Calculated properties

silicon disulfide (SiS2) in P2_1/c, #14, 2D slab, 2 layers by PBE+D3 -> hole effective mass (harmonic mean over directions) 1.224 mₑ